Simulation summary

Compound, Space group, Functional, States at the Fermi level [per eV per atom]
KCl₂F₈, I422, DFT (r2SCAN), 1.01